Br8Ga2SrU [P2/m]
functional: r2SCAN+U
me*: 30.00 m_e

AuI4KO12 [C2]
functional: r²SCAN
me*: 6.50 m_e